r2SCAN+U predicts that Pu2Br3F2 (C2/m) has a μ_Pu of 4.81 Bohr magnetons.

r2SCAN predicts that LiScPaS4 (Imma) has a μ_Pa of 0.90 Bohr magnetons.

r2SCAN+U predicts that Tl2Co(H2P2O7)2·2H2O (P-1) has a μ_Co of 2.66 Bohr magnetons.

r2SCAN gives Co5Si (Pmmn) a μ_Si of -0.04 Bohr magnetons.

r2SCAN+U predicts that CuTi3Sn2(PO4)6 (P1) has a μ_Cu of 0.78 Bohr magnetons.

r2SCAN predicts that NbMoFe4 (F-43m) has a μ_Nb of -0.24 Bohr magnetons, a μ_Mo of 0.40 Bohr magnetons and a μ_Fe of 2.57 Bohr magnetons.

r2SCAN gives ZrMn3Ni12 (P4/mmm) a μ_Zr of -0.10 Bohr magnetons.

r2SCAN predicts that Y6RuSn2 (P-62m) has a μ_Ru of -0.17 Bohr magnetons and a μ_Sn of -0.05 Bohr magnetons.

r2SCAN predicts that NiRh3 (Pmmm) has a μ_Ni of 0.87 Bohr magnetons.

r2SCAN gives Na3PaF7 (Cm) a μ_Pa of 0.77 Bohr magnetons.

r2SCAN gives Mg2Mn3CrS8 (C2/m) a μ_Cr of -2.70 Bohr magnetons.

r2SCAN predicts that Cs2NaRuF6 (Fm-3m) has a μ_F of 0.00 Bohr magnetons.